When the bond-breaking step (CH3)2NNH2* → CH3N(CH2)NH2* + hydrogen adatom on molybdenum (110) with a preadsorbed (CH3)3CN density of 2.9 nm⁻² (1.75 nm² cell) is calculated with optB88-vdW//rev-vdW-DF2 (remark: the same calculation in rev-vdW-DF2 missed its lab check on clean surfaces' barriers), the forward activation barrier from the adsorbed reactant is 0.54 eV. When the reaction CoCp(CO)2* → Co(cyclo[CCHCHCHCH])(CO)2* + H* on Si-terminated CoSi2(111) precovered with 8.1 Cl per nm² (1.49 nm² cell) is calculated with optB88-vdW//rev-vdW-DF2 (remark: the same calculation in rev-vdW-DF2 missed its lab check on clean surfaces' barriers; the surface itself rearranges; the layer rearranges into a higher form than its reference, and a lower one may exist), the forward activation barrier from the adsorbed reactant is 2.49 eV and the energy of the activated complex relative to the reactant in the gas phase is 1.86 eV. We ran rev-vdW-DF2 on the reaction AlH2(N(CH3)2)* → AlH2* + N(CH3)2* on Al-terminated D023-ZrAl3(110) (remark: this method missed its lab check) and found that its forward activation barrier from the adsorbed reactant is 0.79 eV and its energy of the activated complex relative to the reactant in the gas phase is -1.72 eV. We ran rev-vdW-DF2 on the reaction Ru(cymene)(chd)* → Ru(cyclo[CH2CHCHCHCHCH])(cymene)* + H* on Ru(0001) precovered with 7.5 O per nm² (1.59 nm² cell, chd: 1,3-cyclohexadiene, cymene: p-cymene) (remark: this method missed its lab check on clean surfaces' barriers; includes a transfer of charge that depends on the cell, and is probably overstated) and found that its forward activation barrier from the adsorbed reactant is 0.51 eV. When SiFI3* → SiFI2* + I* on Si-terminated ZrSi2(021) (c < a < b) is calculated with r2SCAN+rVV10//rev-vdW-DF2 (remark: the same calculation in rev-vdW-DF2 missed its lab check; the saddle is mainly another motion than the bond's breaking), the forward activation barrier from the adsorbed reactant is 0.02 eV and the energy of the activated complex relative to the reactant in the gas phase is -0.68 eV. When COH* dissociation into OH* and C* on Ir(100) is calculated with RPBE//rev-vdW-DF2, the forward activation barrier from the adsorbed reactant is 1.37 eV. When the reaction RhCl(PF3)2* → RhCl(PF3)* + PF3* on Rh(211) precovered with 7.3 CO per nm² (1.78 nm² cell) is calculated with optB88-vdW//rev-vdW-DF2 (remark: the same calculation in rev-vdW-DF2 missed its lab check on clean surfaces' barriers; it may split as it lands), the forward activation barrier from the adsorbed reactant is 0.14 eV. When the splitting of surface-bound NiCl into adsorbed nickel and chlorine atoms on Al-terminated NiAl(100) is calculated with r2SCAN+rVV10//rev-vdW-DF2 (remark: the same calculation in rev-vdW-DF2 missed its lab check), the forward activation barrier from the adsorbed reactant is 0.41 eV. When the reaction Ru(dmbd)(CO)* → Ru(CO)* + dmbd* on Al/Ru-terminated RuAl(110) (dmbd: 2,3-dimethylbutadiene) is calculated with optB88-vdW//rev-vdW-DF2 (remark: the same calculation in rev-vdW-DF2 missed its lab check; close to its periodic image, so may depend on the cell's size), the forward activation barrier from the adsorbed reactant is 0.92 eV. We ran RPBE//rev-vdW-DF2 on dissociation of adsorbed SiH3OC(CH3)(CHC(CH3)(O)) into acac* and SiH3* on Pt(111) (acac: acetylacetonate) (remark: a lower, chelated state may have been missed; the path may rise further; it probably has a faster way to split; only an estimate, as no saddle converged; further bonds break past the saddle; the reactant is unbound in this method, so this means little; the top lies below the separated reactants or products) and found that its forward activation barrier from the adsorbed reactant is -0.06 eV. When the CH3O* → HCHO* + H* step on the (001) face of Al/Cu-terminated η2-CuAl, indexed with b < c < a is calculated with RPBE//rev-vdW-DF2, the forward activation barrier from the adsorbed reactant is 1.47 eV. We ran rev-vdW-DF2 on the surface reaction HfHF_ads → HfH_ads + F_ads on HfN(100), Hf/N termination (remark: this method missed its lab check) and found that its forward activation barrier from the adsorbed reactant is 1.55 eV. When the reaction Ti(N(CH3)2)2Cl2* → Ti(N(CH3)2)2Cl* + Cl* on Al-terminated γ-TiAl(110) precovered with 7.3 Cl per nm² (1.37 nm² cell) is calculated with rev-vdW-DF2 (remark: this method missed its lab check on clean surfaces' barriers; the surface itself rearranges; the layer rearranges into a lower form than its reference; the layer has a lower arrangement that the search missed; the saddle has no imaginary mode on a rigid slab; counts from the reactant's rearranged layer; the top may be too high, as its layer is in a higher form than the reactant's; the search may have missed a lower arrangement of the layer; may include a further rebuilding of the surface; the layer is metastable), the forward activation barrier from the adsorbed reactant is 0.57 eV. When the reaction CH2NH* → CHNH* + H* on Al-terminated Ni2Al3(10-11) is calculated with RPBE//rev-vdW-DF2, the forward activation barrier from the adsorbed reactant is 0.78 eV and the energy of the activated complex relative to the reactant in the gas phase is -1.25 eV. When the reaction SiH2I2* → SiHI2* + H* on Ru/Si-terminated CsCl-type RuSi(110) with 3.1 PF3 per nm² preadsorbed (0.97 nm² cell) is calculated with optB88-vdW//rev-vdW-DF2 (remark: the same calculation in rev-vdW-DF2 missed its lab check on clean surfaces' barriers; it may split as it lands), the forward activation barrier from the adsorbed reactant is 0.05 eV. When the reaction MoH2Cp2* → MoH2(Cp)* + (Cp)* on Si-terminated tetragonal MoSi2(112) precovered with 6.1 Cl per nm² (1.65 nm² cell) is calculated with RPBE//rev-vdW-DF2 (remark: the surface itself rearranges; includes a transfer of charge that depends on the cell, and is probably overstated; the layer rearranges into a higher form than its reference, and a lower one may exist; the search may have missed a lower arrangement of the layer; may include a further rebuilding of the surface; DFT didn't follow the whole path), the forward activation barrier from the adsorbed reactant is 4.59 eV. We ran rev-vdW-DF2 on the reaction [CH3][N]1[SiH2]2[N]([CH3])[C]12[CH3]* → cyclo[C(CH3)N(CH3)SiH2N(CH3)]* on Ni/Si-terminated NiSi(010) (axes b < a < c) (remark: this method missed its lab check; a bond is so stretched that an adsorbate may be little more than its pieces; further bonds break past the saddle) and found that its forward activation barrier from the adsorbed reactant is 0.45 eV. We ran optB88-vdW//rev-vdW-DF2 on the dissociation of adsorbed SiICH3 into adsorbed CH3 and SiI on the Si-terminated Mo5Si3(110) surface (remark: the same calculation in rev-vdW-DF2 missed its lab check) and found that its forward activation barrier from the adsorbed reactant is 1.62 eV. We ran RPBE//rev-vdW-DF2 on the reaction Al(N(CH3)2)3* → Al(N(CH3)2)2* + N(CH3)2* on Al-terminated θ-CuAl2(001) precovered with 1.1 iPr-amd per nm² (1.83 nm² cell, iPr-amd: N,N'-diisopropylacetamidinate) (remark: the surface itself rearranges) and found that its forward activation barrier from the adsorbed reactant is 0.99 eV.